Calculations on SnTi3 (Pm-3m) with r²SCAN yield a net magnetic moment μ of 1.00 μB per atom.

Calculations on post-perovskite CaO3Pt with vdW-DF3-opt2 yield a net magnetic moment μ of 0.00 μB per atom.

With r²SCAN, we obtain for CsCu2Se3 (Cmcm) (remark: the magnetic order is undecided) a net magnetic moment μ of 0.10 μB per atom.

Calculations on MgMnO4Si (Pc) with GGA-PBE yield a net magnetic moment μ of 0.00 μB per atom.